Simulation summary

Within GGA-PBEsol, CuAgPdSn intermetallic (P2₁, No. 4) (2:2 superlattice) is found to have an average distance d_avg from Ag to the 12 nearest atoms of 2.857 angstrom and an average distance d_avg from Cu to the 12 nearest atoms of 2.790 angstrom.